Within PBEsol with the coupling to phonons, yttrium rhodium boride (YRh3B2) [P6/mmm, no. 191] is found to have an electronic specific heat coefficient γ of 8.13 mJ/(mol K²). Within r2SCAN+rVV10, cadmium chloride (CdCl) [C2/m, no. 12] is found to have a total magnetic moment per atom of 0.0 μ_B/atom. Ir4GeP [P4/mmm, no. 123] was studied in r²SCAN, where its flat-surface solar absorptance equals 30 %, its plasmonic quality factor −ε1/ε2 at 800 nm equals 3.30, its reflectivity R(λ = 800 nm) equals 89 %, its luminous transmittance in daylight (10 nm film) equals 46 % and its reflectivity difference ΔR between polarisations at λ = 800 nm equals 1 points. TaPt2Zn intermetallic [I4/mmm, no. 139] was studied in r²SCAN (remark: the magnetic order is undecided), where its largest local moment equals 0.27 μB, its saturation magnetic polarisation Js equals 0.14 T, its magnitude of the spin polarisation of the Fermi-level density of states equals 6 % and its energy of the lowest non-ferromagnetic order relative to the ferromagnetic state equals 3.5 meV per magnetic atom.